Simulation summary

BaMgPtGe2 (barium magnesium platinum germanide) (I-4m2, no. 119) was studied in r2SCAN, where its Vzz at the Pt nucleus equals 2.94 ×10²¹ V/m² and its Pt quadrupolar asymmetry parameter ηQ equals 0.00.